DFT-HSE06 run on rock-salt PbSe in Fm-3m, Nb on Pb's site finished: nearest-neighbour Nb–Se distance, charge state +3 = 2.58 Å, displacement of Nb from the lattice site in charge state +3 = 0.01 Å, nearest-neighbour Nb–Se distance, charge state +2 = 2.59 Å, displacement of Nb from the lattice site in charge state +2 = 0.01 Å, nearest-neighbour Nb–Se distance, charge state +1 = 2.67 Å, displacement of Nb from the lattice site in charge state +1 = 0.05 Å